DFT results

L10 AuCu, +1% [100] uniaxial strain
functional: r2SCAN+SOC
DOS near E$_F$ (about ±0.2 eV): 0.281 states/eV per atom
mean Fermi speed: 9.627 10⁵ m/s
uniaxial tensile stress (negative in compression): 0.906 GPa

TlP in I4/m, tetragonal, at a pressure of 1 GPa
functional: SOGGA
DOS near E$_F$ (about ±0.2 eV): 0.310 states/eV per atom